Computed values

According to hybrid DFT (HSE06), the (Mg_Hf–Sr_Hf) defect complex in m-HfO₂ (remark: Mg_Hf–Sr_Hf(-4) may not be converged) has a binding energy (positive if they attract) (Fermi level at mid-gap) of -0.62 eV and a binding energy (positive if they attract) (Fermi level at the conduction band's bottom) of -0.62 eV.